Computed values

compound	space group	system	functional	remark	top zone-centre optical mode [1/cm]
BaCu2O2	I41/amd	+1.5% shear strain between [100] and [001]	r2SCAN	without LO-TO splitting	612
SnHfS$_4$	No. 156	+4.5% uniaxial strain along [1-100], other dimensions held	PET-OMat-S+D3(BJ) (machine-learned potential)	without LO-TO splitting	339
half-Heusler BiMgLi	-	-	PBEsol	without LO-TO splitting	262
beta-MoB	No. 63	-0.5% biaxial strain in the (010) plane	PBEsol	without LO-TO splitting	718